Simulation summary

Compound, Symmetry, Functional, Result
NaLi2In6, Immm, DFT (r2SCAN), "ε″ (interband, 0.5 eV) 48; ε″ (interband, 0.75 eV) 23; ε″ (interband, 1 eV) 16; ε″ (interband, 1.25 eV) 18; ε″ (interband, 1.5 eV) 24; ε″ (interband, 2 eV) 34"
Hf3MoC4, R-3m, DFT (r2SCAN), "ε″ (interband, 0.5 eV) 8.7; ε″ (interband, 0.75 eV) 26; ε″ (interband, 1 eV) 69; ε″ (interband, 1.25 eV) 35; ε″ (interband, 1.5 eV) 26; ε″ (interband, 2 eV) 15"
TaPt2Zn2, Cmmm, DFT (r2SCAN), "ε″ (interband, 3 eV) 11; ε″ (interband, 5 eV) 14"
Sc4AlGe7, I-4m2, DFT (r2SCAN), "ε″ (interband, 0.5 eV) 106; ε″ (interband, 0.75 eV) 65; ε″ (interband, 1 eV) 39; ε″ (interband, 1.25 eV) 26; ε″ (interband, 1.5 eV) 23; ε″ (interband, 2 eV) 20"
Ba3Pt7B2, R-3m, DFT (r2SCAN), "ε″ (interband, 3 eV) 11; ε″ (interband, 5 eV) 7.0"
V4ReRu, P4/mmm, DFT (r2SCAN), "ε″ (interband, 0.5 eV) 54; ε″ (interband, 0.75 eV) 34; ε″ (interband, 1 eV) 40; ε″ (interband, 1.25 eV) 36; ε″ (interband, 1.5 eV) 32; ε″ (interband, 2 eV) 33"
SrZnIn6, P4/mmm, DFT (r2SCAN), "ε″ (interband, 3 eV) 14; ε″ (interband, 5 eV) 2.4"
NiPdZn2, Fm-3m, DFT (r2SCAN), "ε″ (interband, 3 eV) 8.5; ε″ (interband, 5 eV) 6.0"
Rh3IrGe4, Pm, DFT (r2SCAN), "ε″ (interband, 0.5 eV) 16; ε″ (interband, 0.75 eV) 10; ε″ (interband, 1 eV) 9.4; ε″ (interband, 1.25 eV) 9.9; ε″ (interband, 1.5 eV) 11; ε″ (interband, 2 eV) 18"
VWRhIr, I-4m2, DFT (r2SCAN), "ε″ (interband, 0.5 eV) 47; ε″ (interband, 0.75 eV) 15; ε″ (interband, 1 eV) 16; ε″ (interband, 1.25 eV) 24; ε″ (interband, 1.5 eV) 28; ε″ (interband, 2 eV) 41"
Ba2ZnGa4Si3, P-4m2, DFT (r2SCAN), "ε″ (interband, 3 eV) 18; ε″ (interband, 5 eV) 6.8"
NbIrAuZn, P4mm, DFT (r2SCAN), "ε″ (interband, 3 eV) 15; ε″ (interband, 5 eV) 11"
Ca6BiO8, Fm-3m, DFT (r2SCAN), "ε″ (interband, 3 eV) 1.4; ε″ (interband, 5 eV) 1.1"
La5Si3P, P63/mcm, DFT (r2SCAN), "ε″ (interband, 0.5 eV) 24; ε″ (interband, 0.75 eV) 27; ε″ (interband, 1 eV) 26; ε″ (interband, 1.25 eV) 21; ε″ (interband, 1.5 eV) 14; ε″ (interband, 2 eV) 15"
Sc2Cu2P3, C2/m, DFT (r2SCAN), "ε″ (interband, 3 eV) 13; ε″ (interband, 5 eV) 8.3"
Pt2TaGa, P4/mmm, DFT (r2SCAN), "ε″ (interband, 0.5 eV) 48; ε″ (interband, 0.75 eV) 40; ε″ (interband, 1 eV) 36; ε″ (interband, 1.25 eV) 29; ε″ (interband, 1.5 eV) 22; ε″ (interband, 2 eV) 16"
YRhSb, P-62m, DFT (r2SCAN), "ε″ (interband, 3 eV) 17; ε″ (interband, 5 eV) 10"
In7Ga2, P-31m, DFT (r2SCAN), "ε″ (interband, 3 eV) 6.4; ε″ (interband, 5 eV) 1.1"
Zr2Pd, I4/mcm, DFT (r2SCAN), "ε″ (interband, 0.5 eV) 112; ε″ (interband, 0.75 eV) 78; ε″ (interband, 1 eV) 61; ε″ (interband, 1.25 eV) 43; ε″ (interband, 1.5 eV) 31; ε″ (interband, 2 eV) 22"
Pd6Au2Bi, C2/m, DFT (r2SCAN), "ε″ (interband, 0.5 eV) 99; ε″ (interband, 0.75 eV) 84; ε″ (interband, 1 eV) 60; ε″ (interband, 1.25 eV) 44; ε″ (interband, 1.5 eV) 33; ε″ (interband, 2 eV) 21"
La12Ni6In, Im-3, DFT (r2SCAN), "ε″ (interband, 0.5 eV) 76; ε″ (interband, 0.75 eV) 63; ε″ (interband, 1 eV) 51; ε″ (interband, 1.25 eV) 38; ε″ (interband, 1.5 eV) 26; ε″ (interband, 2 eV) 17"
Ta3Rh4In, Pmma, DFT (r2SCAN), "ε″ (interband, 3 eV) 18; ε″ (interband, 5 eV) 13"
Sr2PdSi3, Fmmm, DFT (r2SCAN), "ε″ (interband, 0.5 eV) 46; ε″ (interband, 0.75 eV) 25; ε″ (interband, 1 eV) 11; ε″ (interband, 1.25 eV) 8.6; ε″ (interband, 1.5 eV) 12; ε″ (interband, 2 eV) 9.5"
Sr2Pd4PtSn3, P-4m2, DFT (r2SCAN), "ε″ (interband, 3 eV) 6.6; ε″ (interband, 5 eV) 4.9"